At the r2SCAN+rVV10 level, As2 Sn1 Zn1 in P-4m2, #115 shows a zinc 3d occupation number per atom of 10, a centre of gravity of the occupied Zn 3d states with respect to the top of the valence band of -7.03 eV, a tin 5s occupation number per atom of 1.3, a centre of gravity of the occupied Sn 5s states with respect to the top of the valence band of -8.16 eV, a tin 5p occupation number per atom of 2.2 and an arsenic 4s occupation number per atom of 1.7.
According to r²SCAN, Fe2 Ra1 S4 in I4/m, #87 has an electron band mass of 3.40 m0.
At the r2SCAN+rVV10 level, Ba4 Br1 P1 Se2 in P2/m, #10 shows an average Bader charge of Ba of 1.41 e, an average Bader charge of P of -1.91 e, an average Bader charge of Se of -1.44 e and an average Bader charge of Br of -0.83 e.
According to r²SCAN, Ni2 Pd1 Te2 in C2/c, #15 has an unsigned quadrupole coupling constant (QCC) of Pd of 99.9 MHz, a max. NQR freq. (Pd) of 27.7 MHz, an EFG V_zz (Te) of -11.8 ×10²¹ V/m² and a Te quadrupolar asymmetry parameter η_Q of 0.71.
At the r²SCAN level, Ag1 Sn5 Sr2 in I4mm, #107 shows a mean Bader basin volume V_Bader of Sr of 20.7 Å³, a mean Bader basin volume V_Bader of Ag of 29.6 Å³ and a mean Bader basin volume V_Bader of Sn of 33.5 Å³.
At the r²SCAN level, Co3 Mn1 S4 in P-43m, #215 shows a convex hull distance ΔE_hull of 132 meV per atom, a cohesive energy of 4.18 eV/atom and a density ρ of 3.87 g/cc.
According to r2SCAN+rVV10, Ba8 Cu2 Ni1 in C2/m, #12 has a total magnetic moment per atom of 0.04 μB/atom.
At the HSE06 level, Np1 O8 Po1 V2 in Imm2, #44 shows a calculated minimum direct energy gap of 0.52 eV.
According to r2SCAN+U, Ni1 O4 Rb1 V1 in R-3, #148 has a m_e* (∥ ab) of 4.0 m0.
At the r²SCAN level, Cr1 Mn6 P4 in P-6m2, #187 shows an optical absorption per unit volume of a small spherical particle in water between 400 and 700 nm of 14 μm²/μm³ and an optical absorption per unit volume of a small spherical particle in water between 700 and 1350 nm of 4.8 μm²/μm³.
According to r²SCAN, Ti4NbN4 in I4/m has a plasma frequency ω_p of 3.69 eV, a root mean square (RMS) electron velocity on the Fermi surface of 3.65 ×10⁵ m/s, a product of resistivity and mean free path of 14.6 ×10⁻¹⁶ Ω m², a minimum plasma frequency of 2.77 eV, a maximum plasma frequency of 4.07 eV and a resistivity–mean free path product along the best axis of 12.3 ×10⁻¹⁶ Ω m².
According to r2SCAN+rVV10, Hf4 La1 Se8 in R-3m, #166 has a ΔE_f of -1.64 eV/atom.